Computed values

ordered Cd0.5Mg0.5O (P4/mmm) / HSE / computed electronic band gap 1.9 eV
Zn3NF3 (Pm-3m) / LDA / computed electronic band gap 1.2 eV
LuBa2O3Br (P4/nmm) / r2SCAN+D3(BJ) / atomic volume 20 A^3/atom
Ba2SbO6 (Fm-3m) / r²SCAN / E_f -1.7 eV atom⁻¹
ordered Sr0.5Ca0.5ZnSn (P3m1) / GGA-PBEsol (remark: without LO-TO splitting) / highest Γ-point phonon frequency 194 cm-1
IrLiK2Br6 (P-3m1) / rev-vdW-DF2 / E_f -1.4 eV atom⁻¹
Al8CoFeMn2 (I4/mmm) / HSE (remark: doubtful) / atomic volume 13 A^3/atom
Rh3InBa2O8 (R3m) / mBEEF / E_f -1.7 eV atom⁻¹
Ti4N3O (Cmmm), with the lattice vectors of Zr4N3O / r²SCAN / mean NN distance 2.220 Å / ⟨dNN⟩ (Ti site, 6-fold coordination) 2.300 Å
ordered Cd0.5Mg0.5Se (Pmc21) / PET-OMAD-S (machine-learned potential) / atomic volume 27 A^3/atom
AuPd (P-3m1) / HSE / atomic volume 16 A^3/atom
Te4Sb3AsCl4 (Cm) / SCAN+rVV10 / E_f -0.4 eV atom⁻¹
TiWPtAl3 (Amm2) / HSE / average DOS within approximately ±0.2 eV of the Fermi level 0.214 states/eV per atom / shear modulus (VRH average) 86.46 GPa / Hill-averaged Young's modulus 222.6 GPa / isotropic Poisson ratio (VRH) 0.287 / longitudinal sound velocity vl (polycrystalline) 5.560 km s⁻¹ / polycrystalline transverse sound velocity 3.037 km s⁻¹
ScGaSrS4 (P4/nbm) / MACE-MPA-0 (machine-learned potential) / atomic volume 26 A^3/atom
RhCsF6 (R-3) / SevenNet-0 (machine-learned potential) / elastic tensor component C44 4.12 GPa / isotropic Poisson ratio (VRH) 0.303 / longitudinal sound velocity vl (polycrystalline) 2.216 km s⁻¹ / polycrystalline transverse sound velocity 1.177 km s⁻¹ / Debye temperature derived from elastic moduli 147.3 K
TeSe2 (C2) / LDA (VWN) / computed electronic band gap 0.8 eV